At the MACE-MPA-0 (machine-learned potential) level, TiCo2Pd in P4mm, No. 99 shows a V/N of 13.3 Å^3/atom. According to DFT (PBEsol), MnFeNi2 in Pmm2, No. 25 (ε_[100] = -1.2%, uniaxial) has an a of 2.414 Å, a b of 7.154 Å, a c of 7.330 Å, a mass density of 8.980 g/cm³, a nearest-neighbor distance averaged over all atoms of 2.408 Å and a shortest bond length from Fe to its first coordination sphere of 2.414 Å. At the PET-OMat-S (machine-learned potential) level, cubic Rb3Bi (under uniaxial strain of +1.5% in the [111] direction, other dimensions fixed) shows a strain energy of 0.630 meV per atom and a uniaxial stress (+ tensile, − compressive) of 0.269 GPa. At the HSE06 hybrid DFT level, SiGe7 in P-43m, No. 215 (+0.8% (111) biaxial strain) (remark: doubtful: the step to a band edge, which was taken from another method's bands, may not hold here) shows a calculated E_gap of 0.60 eV. According to DFT (PBE), Au2Ga3AlP6 in Cm, No. 8 has an electronic density of states near the Fermi level (within about 0.4 eV) of 0.273 states/eV per atom. At the PET-OMAD-S (machine-learned potential) level, Al4PAs2Sb in Pm, No. 6 (-2.25% (010) biaxial strain) shows a strain energy of 9.424 meV per atom and a mean in-plane stress (negative in compression) of -2.827 GPa. At the r2SCAN meta-GGA level, Zr2As3PS12 in Pm, No. 6 (remark: doubtful) shows a m_h* (harmonic average over directions) of 0.860 m₀. According to DFT (PBE), CoAu3AgCd3 in P4mm has an electronic density of states near the Fermi level (within about 0.2 eV) of 0.557 states/eV per atom, a degree of spin polarisation around E_F of -47.56 % and a maximum local spin moment of 1.506 μ_B. According to DFT-LDA, half-Heusler NbFeSb has a softest optical mode frequency at q = 0 (negative if unstable) of 215.2 cm⁻¹. At the DFT (PBE) level, Sr2ZrSnO6 in C2/m, No. 12 shows a formation energy from the elements of -2.78 eV/atom. According to RPBE, Na2ClI in R-3m, No. 166 has a calculated E_gap of 3.35 eV. At the DFT (PBE) level, MnCoPd2 in Pmmm shows a V/N of 14.1 Å^3/atom. According to MACE-MPA-0 (machine-learned potential), GaAlBN3 in P3m1, No. 156 has a Hill shear modulus of 57.17 GPa, a VRH-averaged elastic modulus E of 156.5 GPa, a C11 of 255.8 GPa, a C12 of 216.6 GPa, a C13 of 94.60 GPa and a C33 of 471.0 GPa. At the PET-OMat-S (machine-learned potential) level, FeIr2Ni in P4/mmm, No. 123 (remark: not the ground state) shows a C44 of 169.3 GPa, a VRH Poisson's ratio of 0.275, a polycrystalline longitudinal elastic wave velocity v_l of 5.007 km/s, an aggregate shear-wave velocity V_S of 2.788 km/s and a Θ_D (elastic) of 393.6 K. According to DFT (PBEsol), Al2InGaO6 in R3, No. 146 (external pressure of 6 GPa) has an effective mass of electrons of 0.30 m₀. According to DFT (PBEsol), HgMnTe2 in P-4m2, No. 115 (+1.5% (001) biaxial strain) has a total magnetic moment per atom of 0.00 μB per atom.